DFT results

alpha-quartz SiO2 [P3221], Au on Si's site, net spin 0 μB at charge -1 and 1 μB at charge -2 by HSE06 + one-dimensional multiphonon theory (remark: a lower electronic state was found; one vibration describes it poorly; other routes probably dominate; the repulsion is overstated; such values missed their lab check badly, and real capture can be far faster) => direct multiphonon electron capture cross-section at 300 K, charge state -1 8.6e-21 cm², direct multiphonon electron capture cross-section at 150 K, charge state -1 3.4e-22 cm², direct multiphonon electron capture cross-section at 450 K, charge state -1 4.1e-20 cm², direct multiphonon electron capture coefficient at 300 K for the defect in charge state -1 1.4e-13 cm³/s, activation energy of the electron capture cross-section near 300 K, charge state -1 0.11 eV
bare Mo(110), C atom (bonded to H, 2 C and Mo; one of 6 alike) of intact adsorbed Mo(C6H6)2, coverage 0.89 per nm² by r2SCAN on r2SCAN+rVV10 geometries (remark: partly dissociated, with a bond stretched by over 18%; at best metastable, as a reacted form is lower) => C Bader charge (ground state) -0.15 e, C Bader charge (core-hole state, incl. hole charge) -1.28 e, adsorbate Bader electron gain in the core-hole state (overstates charge transfer) 0.93, range of initial-state C 1s core-level shifts among like atoms (max − min) 0.32 eV